Computed values

## m-hafnium oxide, Hf-site Sc complexed with Hf-site Sn (Sc_Hf–Sn_Hf), charge -1, atom: Sn with 7 O at 2.03 to 2.41 Å, part of the defect
r2SCAN ΔSCF results
remark: such values missed their lab check, which had only other elements
ΔE_B(Sn 3d) relative to Sn_Hf (q = 0): -0.19 eV
Sn 3d BE shift due to initial-state effects, relative to the Sn-on-Hf defect at q = 0: -0.20 eV
final-state contribution to the Sn 3d core-level shift relative to Sn on the Hf site in charge state 0: 0.01 eV